Computed values

SevenNet-l3i5 (machine-learned potential) gives ordered Cd₀.₅Zn₀.₅AlInO₄ (space group No. 8) a maximum zone-centre vibrational frequency of the computational cell of 694.1 1/cm and a ΔH_mix relative to CdZnIn₄O₈ (R3m) and CdZnAl₄O₈ (R3m) of 71.99 meV/atom.

GGA-PBEsol gives Ac₂YTl₃Te₆ (space group No. 12) a maximum zone-centre vibrational frequency of the computational cell of 141.9 1/cm and a ΔH_mix relative to AcTlTe₂ (R3̄m) and YTlTe₂ (R3̄m) of 8.105 meV/atom.

PET-OMat-S (machine-learned potential) gives LaMgNi₂Ga₂ (space group No. 12) a maximum zone-centre vibrational frequency of the computational cell of 299.7 1/cm.

r²SCAN gives ordered Hf₀.₇₅Zr₀.₂₅O₂ (space group No. 121) a maximum zone-centre vibrational frequency of the computational cell of 726.4 1/cm and a ΔH_mix relative to HfO₂ (P42/nmc) and ZrO₂ (P42/nmc) of 0.843 meV/atom.